Simulation summary

Cd$_2$Zn$_2$SSe$_2$Te (Amm2) | HSE06 hybrid DFT | calculated minimum direct band gap: 1.359 eV | median optical transition energy E$_{med}$: 6.150 eV